hcp Zn (P63/mmc, #194), under 12 GPa | LDA (remark: doubtful) | ⟨v_F⟩: 14.12 10⁵ m/s
AuCu3-type In3Y, biaxially strained by -1.5% in the (001) plane | PBE (remark: doubtful) | ⟨v_F⟩: 7.183 10⁵ m/s
LiPt (P-6m2, #187) | rSCAN | ⟨v_F⟩: 9.313 10⁵ m/s
NiRu (P4/mmm, #123) | PW91 (remark: doubtful) | ⟨v_F⟩: 3.699 10⁵ m/s
NiAgIr2 (P4/mmm), on the lattice of NiAgCu2 | r2SCAN (remark: doubtful) | ⟨v_F⟩: 3.376 10⁵ m/s
hcp Re, (0001) plane strained biaxially by +2.4%, remaining dimensions unchanged | PBEsol (remark: doubtful) | ⟨v_F⟩: 4.543 10⁵ m/s
Au2CuIn (P-6m2) | revPBE (remark: doubtful) | ⟨v_F⟩: 9.055 10⁵ m/s
Al2Cu (P4/mmm, #123) | PBEsol (remark: doubtful) | ⟨v_F⟩: 10.24 10⁵ m/s
CsIn (Fd-3m, #227) | PBEsol | ⟨v_F⟩: 3.370 10⁵ m/s | G_H: 10.62 GPa | VRH-averaged elastic modulus E: 26.25 GPa | elastic stiffness coefficient c11: 31.41 GPa | elastic stiffness coefficient c12: 9.13 GPa | elastic stiffness coefficient c44: 10.28 GPa
CHf2O (R3m, #160), in the Hf2CN lattice | r2SCAN (remark: doubtful) | ⟨v_F⟩: 3.470 10⁵ m/s
ZnAl (Fd-3m) | RPBE+SOC | ⟨v_F⟩: 13.10 10⁵ m/s
D022 Al3V, -1.6% uniaxial strain parallel to [110] | PBEsol | ⟨v_F⟩: 2.165 10⁵ m/s | energy difference ΔE with respect to the unstrained lattice: 3.613 meV atom⁻¹ | σ_uniaxial (tensile > 0): -5.157 GPa
AlCu (Pmma, #51) | LDA (remark: doubtful) | ⟨v_F⟩: 7.646 10⁵ m/s
L12 ScAl3 (Pm-3m) | revPBE (remark: doubtful) | ⟨v_F⟩: 7.620 10⁵ m/s
Al3Hf (Pm-3m, #221), in the HfIr3 lattice | PBEsol (remark: doubtful) | ⟨v_F⟩: 7.983 10⁵ m/s
CuIr (P-6m2, #187) | vdW-DF-cx (remark: doubtful) | ⟨v_F⟩: 3.049 10⁵ m/s
Ag2CuIn (I-4m2, #119) | r2SCAN (remark: doubtful) | ⟨v_F⟩: 13.38 10⁵ m/s
Ru3Mo (Pm-3m) | PBE (remark: doubtful) | ⟨v_F⟩: 4.915 10⁵ m/s
AgCuSn2 (P3m1, #156) | revPBE+D3(BJ) (remark: doubtful) | ⟨v_F⟩: 9.078 10⁵ m/s
CuPt (P-6m2, #187) | PBEsol+SOC | ⟨v_F⟩: 6.421 10⁵ m/s
Al2TaZr (P4/mmm, #123) | PBEsol (remark: doubtful) | ⟨v_F⟩: 4.927 10⁵ m/s
L12 GeNi3, under 12 GPa | PBE | ⟨v_F⟩: 1.661 10⁵ m/s
Ag (Fm-3m, #225), under 4.5 GPa | r2SCAN | ⟨v_F⟩: 14.88 10⁵ m/s | intraband plasma frequency ω_p (isotropic average): 9.508 eV | directionally averaged resistivity–mean free path product: 8.289 10⁻¹⁶ Ω m²; vs lab value: Ag (Fm-3m) at ambient pressure: plasma energy = 8.81 eV
L12 Ga3Sc (Pm-3m, #221) | r2SCAN (remark: doubtful) | ⟨v_F⟩: 6.368 10⁵ m/s
B2 CoAl (Pm-3m), -1% uniaxial strain along [001] | LDA (remark: doubtful) | ⟨v_F⟩: 2.969 10⁵ m/s
AgTi (P4/nmm, #129), in the TiCd lattice | PBE (remark: doubtful) | ⟨v_F⟩: 2.436 10⁵ m/s
GaLi (Fd-3m, #227), biaxially strained by -1% in the (001) plane | vdW-DF2 | ⟨v_F⟩: 8.026 10⁵ m/s | energy difference ΔE with respect to the unstrained lattice: 0.183 meV atom⁻¹ | average in-plane stress (tensile positive): -0.172 GPa
CNbV (P3m1, #156), in the TaNbC lattice | PBEsol (remark: doubtful) | ⟨v_F⟩: 2.042 10⁵ m/s | in-plane Drude plasma frequency: 2.269 eV | Drude plasma frequency for light polarized along c: 2.403 eV | ρλ figure of merit for c-axis transport: 23.73 10⁻¹⁶ Ω m²
AlAu2Ti (Fm-3m, #225), in the ScAu2Al lattice | MS2 (remark: doubtful) | ⟨v_F⟩: 4.658 10⁵ m/s
L12 Pd3Ti, +0.8% uniaxial strain parallel to [001] | PBEsol | ⟨v_F⟩: 2.519 10⁵ m/s | intraband plasma frequency ω_p (isotropic average): 2.621 eV | in-plane Drude plasma frequency: 2.602 eV | Drude plasma frequency for light polarized along c: 2.658 eV | directionally averaged resistivity–mean free path product: 31.98 10⁻¹⁶ Ω m² | in-plane ρλ product: 32.19 10⁻¹⁶ Ω m²
auricupride (AuCu3), under 8 GPa | SCAN (remark: doubtful) | ⟨v_F⟩: 8.701 10⁵ m/s
CsCl-type CaPd (Pm-3m, #221) | SCAN (remark: doubtful) | ⟨v_F⟩: 5.031 10⁵ m/s